Computed values

Nd₃Au₃Sb₄ (I-43d) / HSE06+D3 / volume 23.9 Å³ per atom
NiCu₂H (P4/nmm) / DFT-r2SCAN / volume 8.8 Å³ per atom
NbPdTe₅ (Pnma) / r2SCAN+rVV10 / volume 27.6 Å³ per atom
ScPt7 (Fm-3m) / DFT-r2SCAN / volume 15.6 Å³ per atom
Cd₁₆CTe₁₆ (C2), spin polarisation off / r2SCAN+rVV10 / volume 33.7 Å³ per atom
spinel cadmium aluminate (Fd-3m) / r2SCAN+rVV10 / volume 10.4 Å³ per atom
MgZn3O4 (P-43m) / DFT-r2SCAN / volume 11.8 Å³ per atom
SnGe₇Si₁₆S₄₈ (C2) / r2SCANh / volume 22.9 Å³ per atom